Computed values

Sb_{Se} (site 2 of 3) in PdNb₂Se₆ (C2/m) (substitution level 1/30) was studied in DFT (r2SCAN) (remark: doubtful: it includes the strain energy of another functional's geometry), where its ΔE_sub equals 1.75 eV.